Calculated properties

compound; system; method; remark; shortest pseudocubic lattice parameter [Å]; median of the three pseudocubic lattice parameters [Å]; longest edge of the pseudocubic cell [Å]
monoclinic (P21/c) ZrO2 with Al on 3.12% of cation sites and F on 1.56% of anion sites; fully relaxed, single Zr31AlO63F SQS; r²SCAN; not checked against measurements; 5.149; 5.199; 5.345
defective monoclinic ZrO2 (P21/c) containing non-charge-compensated O vacancies, 1.56% of O sites; constrained to polar-phase (111) (ε_biaxial = +2%), own most stable orientation, Zr32O63 per cell; r²SCAN+rVV10; not checked against measurements; 4.972; 5.120; 5.343
antipolar Pbca HfO2 co-doped with 6.25% Y on the cation sublattice and 3.12% F on the anion sublattice; fully relaxed, single Hf30Y2O62F2 SQS; LDA; not checked against measurements; 4.967; 5.026; 5.192
P21/c HfO2 containing clusters of neighboring substitutional Si atoms at an overall cation fraction of 12.5%; Hf28Si4O64 periodic cell, no epitaxial constraint, relaxed lattice; LDA; "not checked against measurements; the monoclinic phase is strongly distorted"; 4.975; 5.013; 5.268
tetragonal (P42/nmc) phase of Hf0.5Zr0.5O2 with cation-site La on 6.25% of cation sites and anion-site F on 3.12% of anion sites; fully relaxed, single Hf15Zr15La2O62F2 SQS; HSE06; "not checked against measurements; the tetragonal cell is distorted, and is tetragonal only on average"; 5.116; 5.127; 5.239
noncentrosymmetric orthorhombic Pca2₁ polymorph of HfO2; on a (001) polar-phase template at -2% epitaxial strain, each phase in its own minimum-energy orientation; r²SCAN+rVV10; not checked against measurements; 4.918; 5.126; 5.248
tetragonal (P42/nmc) ZrO2 with Gd on 6.25% of the cation sites, Ce on 3.12% of the cation sites and compensating vacancies on 1.56% of the O sites; stress-free, one quasi-random Zr29Gd2CeO63 cell; r²SCAN+rVV10; not checked against measurements; 5.118; 5.128; 5.188
Hf0.5Zr0.5O2 with the monoclinic P21/c structure, Lu acceptors on 6.25% of the cation sublattice, O-site vacancies (1.56%) providing charge compensation; film constrained in plane to the (111) net of the polar phase, biaxially strained by 0%, own lowest-energy orientation, alloy modeled by one Hf15Zr15Lu2O63 SQS; r²SCAN; "not checked against measurements; the monoclinic phase is strongly distorted"; 5.095; 5.206; 5.412
antipolar orthorhombic (Pbca) ZrO2 with La on 12.5% of the cation sites and compensating vacancies on 3.12% of the O sites, with the dopants clustered on neighbouring sites; Zr28La4O62 periodic cell, no epitaxial constraint, relaxed lattice; LDA; not checked against measurements; 5.059; 5.134; 5.240
HfO2 with the monoclinic P21/c structure, Sr acceptors on 3.12% of the cation sublattice, O-site vacancies (1.56%) providing charge compensation; film constrained in plane to the (001) net of the polar phase, biaxially strained by -2%, own lowest-energy orientation, alloy modeled by one Hf31SrO63 SQS; r²SCAN; not checked against measurements; 4.935; 5.154; 5.372
tetragonal-phase Hf0.5Zr0.5O2 with space group P42/nmc; film constrained in plane to the (111) net of the polar phase, biaxially strained by 0%, own lowest-energy orientation, alloy modeled by one Hf16Zr16O64 SQS; r²SCAN+rVV10; not checked against measurements; 5.062; 5.063; 5.199
(Y, Nb)-codoped t-ZrO2 (P42/nmc) with dopants on 3.12% and 3.12% of cation sites, respectively; fully relaxed, single Zr30YNbO64 SQS; LDA; not checked against measurements; 5.035; 5.041; 5.112
ZrO2 + 6.25 at.% Y (cation basis), orthorhombic Pbca, antipolar, with 1.56% of O sites empty to balance the dopant charge; film constrained in plane to the (111) net of the polar phase, biaxially strained by +3%, own lowest-energy orientation, alloy modeled by one Zr30Y2O63 SQS; r²SCAN; not checked against measurements; 5.142; 5.183; 5.333
La-doped m-ZrO2 (P21/c, 6.25% cation substitution, 1.56% of O sites vacant for charge compensation, dopants filling successive cation planes normal to the polar-phase c axis); Zr30La2O63 periodic cell, no epitaxial constraint, relaxed lattice; r²SCAN; not checked against measurements; 5.198; 5.255; 5.359
HfO2 with the monoclinic P21/c structure, Mn acceptors on 3.12% of the cation sublattice, O-site vacancies (1.56%) providing charge compensation; fully relaxed, single Hf31MnO63 SQS; LDA; not checked against measurements; 5.057; 5.131; 5.224
antipolar orthorhombic (Pbca) ZrO2 with Ce on 3.12% of the cation sites; stress-free, one quasi-random Zr31CeO64 cell; LDA; -; 5.001; 5.043; 5.219
ZrO2 with the monoclinic P21/c structure, Sc acceptors on 6.25% of the cation sublattice, O-site vacancies (1.56%) providing charge compensation; fully relaxed, single Zr30Sc2O63 SQS; PBEsol; not checked against measurements; 5.134; 5.198; 5.296
ZrO2 with the monoclinic P21/c structure, Bi acceptors on 6.25% of the cation sublattice, O-site vacancies (1.56%) providing charge compensation; fully relaxed, single Zr30Bi2O63 SQS; HSE06; not checked against measurements; 5.167; 5.235; 5.340
Hf0.5Zr0.5O2 + 6.25 at.% Gd (cation basis), orthorhombic Pbca, antipolar, with 1.56% of O sites empty to balance the dopant charge; film constrained in plane to the (111) net of the polar phase, biaxially strained by -3%, own lowest-energy orientation, alloy modeled by one Hf15Zr15Gd2O63 SQS; r²SCAN; not checked against measurements; 4.993; 5.058; 5.213
tetragonal (P42/nmc) Hf0.5Zr0.5O2 with B on 12.5% of the cation sites and compensating vacancies on 3.12% of the O sites; stress-free, one quasi-random Hf14Zr14B4O62 cell; r²SCAN; "not checked against measurements; the tetragonal cell is distorted, and is tetragonal only on average"; 4.972; 5.011; 5.277
HfO2 with the monoclinic P21/c structure, Er acceptors on 6.25% of the cation sublattice, O-site vacancies (1.56%) providing charge compensation; fully relaxed, single Hf30Er2O63 SQS; r²SCAN+rVV10; not checked against measurements; 5.126; 5.187; 5.290
HfO2 + 18.8 at.% Nd (cation basis), orthorhombic Pbca, antipolar, with 4.69% of O sites empty to balance the dopant charge; fully relaxed, single Hf26Nd6O61 SQS; r²SCAN; "not checked against measurements; the antipolar phase is strongly distorted"; 5.135; 5.177; 5.260
Hf0.5Zr0.5O2 with the monoclinic P21/c structure, La acceptors on 6.25% of the cation sublattice, O-site vacancies (1.56%) providing charge compensation; film constrained in plane to the (111) net of the polar phase, biaxially strained by 0%, own lowest-energy orientation, alloy modeled by one Hf15Zr15La2O63 SQS; r²SCAN; "not checked against measurements; the monoclinic phase is strongly distorted"; 4.963; 5.116; 5.310
monoclinic polymorph of ZrO2 (space group P21/c); on a (001) polar-phase template at 0% epitaxial strain, each phase in its own minimum-energy orientation; LDA; not checked against measurements; 5.016; 5.213; 5.233